Calculated properties

## LaYSeS₂ (space group #36), temperature: 300
Boltzmann equation in PET-MAD, on a structure that the potential relaxed and DFT didn't results
κC/(κP + κC) at 300 K (phonon BTE, ML potential): 4 %
proportion of heat-carrying phonon scattering due to 4-phonon interactions at 300 K (Peierls-Boltzmann equation, machine-learning force field): 8 %
phonon mean free path at 50% cumulative lattice thermal conductivity at 300 K (BTE, machine-learning potential): 17.7 nm

## downeyite (selenium(IV) oxide), temperature: 300
Boltzmann equation in PET-MAD, on a structure that the potential relaxed and DFT didn't results
κC/(κP + κC) at 300 K (phonon BTE, ML potential): 15 %
proportion of heat-carrying phonon scattering due to 4-phonon interactions at 300 K (Peierls-Boltzmann equation, machine-learning force field): 17 %
phonon mean free path at 50% cumulative lattice thermal conductivity at 300 K (BTE, machine-learning potential): 3.7 nm
lattice thermal conductivity κa at 300 K (Boltzmann transport, ML potential): 1.21 W/(m·K)
lattice thermal conductivity along the b axis at 300 K from the Boltzmann transport equation with a machine-learning potential: 1.21 W/(m·K)
c-axis lattice thermal conductivity at 300 K from the Boltzmann transport equation with a machine-learned potential: 3.48 W/(m·K)